DFT results

Sc6CuZn5 [#65] was studied in DFT-r2SCAN, where its formation energy equals -0.38 eV/atom.